Calculated properties

Calculations on LiCuIn2Se4 (I-4) with HSE06 hybrid DFT yield a bulk modulus calculated with the HSE06 hybrid functional of 44.2 GPa, a shear modulus (HSE06) of 19 GPa and an E (HSE06) of 50 GPa.